Calculated properties

| compound | system | theory | remark | average tail tilt angle from the surface normal [°] |
|---|---|---|---|---|
| bare m-HfO2(001) surface | ordered monolayer of the thiol C8H18S (R-SH → RS* + H*, R = octyl, H* on a surface anion), molecular coverage 2.53 nm⁻², 2 per periodic cell | rev-vdW-DF2 | this kind of calculation missed its lab check; such tilts were far too large; includes a rearrangement of the surface | 65.5 |
| bare (0001) surface of α-Al2O3 | ordered monolayer of the thiol C6HF5S (R-SH → RS* + H*, R = pentafluorophenyl, H* on a surface anion), molecular coverage 3.41 nm⁻², 2 per periodic cell | rev-vdW-DF2 | this kind of calculation missed its lab check; such tilts were far too large | 58 |
| clean copper (111) surface | ordered monolayer of the thiol C6HF5S (R-SH → RS* + ½ H2, R = pentafluorophenyl), molecular coverage 3.64 nm⁻², 2 per periodic cell | rev-vdW-DF2 | this kind of calculation missed its lab check; without the metal adatoms that real thiolates bind; such tilts were far too large | 38 |
| bare monoclinic WO3(001) | ordered monolayer of the carboxylic acid C5H10O2 (R-COOH → RCOO* + H*, R = butyl, H* on a surface anion), 3.69 molecules per nm², 2 per cell | rev-vdW-DF2 | this kind of calculation missed its lab check; such tilts were far too large; protons moved, so the layer isn't quite the equation's product | 41.5 |